crystal	symmetry	system	method	remark	result
(100) Ca<sub>3</sub>Mg<sub>2</sub>Al<sub>7</sub> surface	No. 12	13.8 Å film	MS-B86bl	-	density of states N(E) averaged over approximately E<sub>F</sub> ± 0.2 eV 0.405 states/eV per atom
(110) CoNi<sub>3</sub>Al<sub>3</sub> surface	No. 44	10.5 Å film	GGA-PBEsol	-	density of states N(E) averaged over approximately E<sub>F</sub> ± 0.2 eV 0.860 states/eV per atom; spin polarization ratio near the Fermi energy -41.08 %; maximum spin magnetic moment on a single atom 1.136 μB
MnP-type WP	Pnma	(110) surface, 7.0 Å film	HSE	-	density of states N(E) averaged over approximately E<sub>F</sub> ± 0.2 eV 0.338 states/eV per atom
YbIr	Pm-3m	(110) surface, 13.9 Å film	N12	doubtful	density of states N(E) averaged over approximately E<sub>F</sub> ± 0.2 eV 0.770 states/eV per atom
(11-20) TaSnSe<sub>2</sub> surface	No. 194	8.5 Å film	GGA-PBEsol	doubtful	density of states N(E) averaged over approximately E<sub>F</sub> ± 0.2 eV 0.336 states/eV per atom
(110) TaNb<sub>4</sub>CN<sub>4</sub> surface	No. 107	4.4 Å film	HSE	-	density of states N(E) averaged over approximately E<sub>F</sub> ± 0.2 eV 0.343 states/eV per atom
Zr<sub>2</sub>AlN	No. 166	-	r²SCAN	-	density of states N(E) averaged over approximately E<sub>F</sub> ± 0.2 eV 0.361 states/eV per atom; average Fermi velocity 4.947 10⁵ m/s
(100) La<sub>2</sub>Sc<sub>2</sub>Bi<sub>2</sub>P surface	No. 139	7.3 Å film	r²SCAN	-	density of states N(E) averaged over approximately E<sub>F</sub> ± 0.2 eV 1.153 states/eV per atom
(101) IrRh<sub>2</sub>Al<sub>3</sub> surface	No. 123	11.3 Å film	HSE	-	density of states N(E) averaged over approximately E<sub>F</sub> ± 0.2 eV 0.176 states/eV per atom
ScMoO2	R-3m	(11-20) surface, 4.5 Å film	HSE	doubtful: a missing or small moment may come from starting with too little spin, or none	density of states N(E) averaged over approximately E<sub>F</sub> ± 0.2 eV 0.333 states/eV per atom
Ir<sub>3</sub>Co<sub>4</sub>	No. 166	-	r²SCAN+rVV10	-	density of states N(E) averaged over approximately E<sub>F</sub> ± 0.2 eV 1.005 states/eV per atom; spin polarization ratio near the Fermi energy -43.04 %; maximum spin magnetic moment on a single atom 2.068 μB
(11-20) LaScSe<sub>2</sub> surface	No. 166	4.0 Å film	DFT-LDA	doubtful	density of states N(E) averaged over approximately E<sub>F</sub> ± 0.2 eV 0.917 states/eV per atom
Nb<sub>2</sub>Co	-	(101)-oriented slab, about 10 Å thick	SG4	-	density of states N(E) averaged over approximately E<sub>F</sub> ± 0.2 eV 1.153 states/eV per atom
Cd<sub>4</sub>SnS<sub>5</sub>	No. 139	-	r²SCAN	-	density of states N(E) averaged over approximately E<sub>F</sub> ± 0.2 eV 0.084 states/eV per atom
(110) V<sub>5</sub>RhPt<sub>4</sub> surface	No. 123	3.8 Å film	GGA-PBEsol	-	density of states N(E) averaged over approximately E<sub>F</sub> ± 0.2 eV 1.296 states/eV per atom
(110) CaAg<sub>2</sub>TeSe<sub>4</sub> surface	No. 74	14.1 Å film	HSE	-	density of states N(E) averaged over approximately E<sub>F</sub> ± 0.2 eV 0.061 states/eV per atom
Ni<sub>4</sub>Zn	-	(110)-oriented slab, about 12 Å thick ({210} on the underlying cubic axes), with Pt for the outermost Ni	HISS	-	density of states N(E) averaged over approximately E<sub>F</sub> ± 0.2 eV 0.217 states/eV per atom; spin polarization ratio near the Fermi energy 7.97 %; maximum spin magnetic moment on a single atom 0.941 μB
(100) Pd<sub>5</sub>Zn<sub>2</sub>Si surface	No. 55	13.4 Å film	GGA-PBEsol	-	density of states N(E) averaged over approximately E<sub>F</sub> ± 0.2 eV 0.320 states/eV per atom
(001) Ca<sub>4</sub>IrCu surface	No. 15	10.6 Å film	r²SCAN	-	density of states N(E) averaged over approximately E<sub>F</sub> ± 0.2 eV 0.622 states/eV per atom
(100) Ga<sub>3</sub>NPSb surface	No. 44	3.7 Å film	DFT-LDA	-	density of states N(E) averaged over approximately E<sub>F</sub> ± 0.2 eV 0.147 states/eV per atom
(110) MnP-type palladium monosilicide surface	-	5.8 Å film	r²SCAN	-	density of states N(E) averaged over approximately E<sub>F</sub> ± 0.2 eV 0.413 states/eV per atom
La4YGa5	P4/mmm	(110) surface, 7.8 Å film	AM05	-	density of states N(E) averaged over approximately E<sub>F</sub> ± 0.2 eV 1.171 states/eV per atom
TiCo<sub>4</sub>Ge<sub>6</sub>	-	(100)-oriented slab, about 9 Å thick (on the ordered crystal's own axes)	GGA-PBEsol	-	density of states N(E) averaged over approximately E<sub>F</sub> ± 0.2 eV 0.742 states/eV per atom; spin polarization ratio near the Fermi energy -14.28 %; maximum spin magnetic moment on a single atom 0.771 μB
(001) rock-salt tantalum(IV) carbide surface	-	6.7 Å film	GGA-PBEsol	-	density of states N(E) averaged over approximately E<sub>F</sub> ± 0.2 eV 0.331 states/eV per atom
(10-10) Sc<sub>2</sub>Pd<sub>3</sub>Al surface	No. 164	3.9 Å film	HSE	-	density of states N(E) averaged over approximately E<sub>F</sub> ± 0.2 eV 0.545 states/eV per atom
(110) Sc<sub>5</sub>Co<sub>4</sub>Cu surface	No. 123	4.3 Å film	r²SCAN	-	density of states N(E) averaged over approximately E<sub>F</sub> ± 0.2 eV 1.036 states/eV per atom
NiAu<sub>2</sub>Zn	-	(110)-oriented slab, about 8 Å thick	HSE	-	density of states N(E) averaged over approximately E<sub>F</sub> ± 0.2 eV 0.315 states/eV per atom
(10-11) PtAg surface	No. 164	9.3 Å film	DFT-LDA	-	density of states N(E) averaged over approximately E<sub>F</sub> ± 0.2 eV 0.851 states/eV per atom
(110) Ta<sub>8</sub>Sn surface	No. 139	6.9 Å film	GGA-PBEsol	-	density of states N(E) averaged over approximately E<sub>F</sub> ± 0.2 eV 1.404 states/eV per atom
Sc6Se5S	C2/m	(010) surface, 5.7 Å film	r²SCAN	-	density of states N(E) averaged over approximately E<sub>F</sub> ± 0.2 eV 0.580 states/eV per atom
(10-11) MnFe<sub>6</sub>Ge<sub>6</sub> surface	No. 191	11.3 Å film	DFT-LDA	-	density of states N(E) averaged over approximately E<sub>F</sub> ± 0.2 eV 0.985 states/eV per atom; spin polarization ratio near the Fermi energy -43.25 %; maximum spin magnetic moment on a single atom 3.427 μB
Zr<sub>3</sub>NbS<sub>8</sub>	No. 166	two-dimensional (2D) nanosheet, 1 layer	DFT-LDA	-	density of states N(E) averaged over approximately E<sub>F</sub> ± 0.2 eV 0.418 states/eV per atom